Simulation summary

crystal  symmetry  method  electron-phonon resistivity ρe-ph at 300 K in the lowest-resistivity direction (SOC included) [uOhm cm]  electrical resistivity anisotropy ratio (max/min) including spin-orbit coupling  phonon-limited resistivity at 77 K from the Ziman formula, including spin-orbit coupling [uOhm cm]  phonon-limited temperature coefficient of resistivity α (300 K, SOC included) [% per K]  τ_Drude (300 K, SOC) [fs]  ħω_p (PBEsol+SOC) [eV]
CoPd₂Te₂  Ibam, orthorhombic  PBEsol  16.96  1.45  3.90  0.354  24.2  3.08
TaPt  P4/mmm, tetragonal  PBEsol  10.96  1.04  1.85  0.356  10.8  6.38
ZrSiTe  P4/nmm, tetragonal  PBEsol  21.27  4.12  3.40  0.388  54.0  1.78
Ta₂Si  I4/mcm, tetragonal  PBEsol  30.34  1.55  6.67  0.362  16.2  2.76
Nb5Ir  Cmmm  PBEsol  8.19  1.97  1.33  0.374  15.0  5.55
YAgBi₂  P4/nmm, tetragonal  PBEsol  29.73  2.10  7.66  0.343  11.9  3.38